crystal, system, theory, shortest Cu–Cu bond [Å], largest bonded Cu–Cu distance [Å]
clean (110) surface of copper, surface Cu atom (bonded to 11 Cu; 1.1 Å below the surface's top heavy atom; one of 12 alike), r2SCAN+rVV10, 2.46, 2.56